{"formula": "vapor-phase abstraction reaction of SiCl(CH₃)₃ with chlorine atoms producing SiCl(CH₂)(CH₃)₂ and HCl", "xc": "ωB97X-D3(BJ)", "ΔS‡(298 K, 1 bar) relative to separated reactants on the doublet surface [J/(mol K)]": -109.8, "ZPE(TS) − ΣZPE(isolated reactants) for the doublet path [kJ mol⁻¹]": -18.2}